Ru5Ga3 (space group Cmmm); PBE; D_calc 10.55 g/cm^3; average distance from each atom to its closest neighbor 2.612 Å; lattice constant a 6.073 Å; b-axis lattice constant 8.597 Å; length of lattice vector c 4.307 Å; mean distance d_avg of the 12 nearest atoms from the Ru site 2.765 Å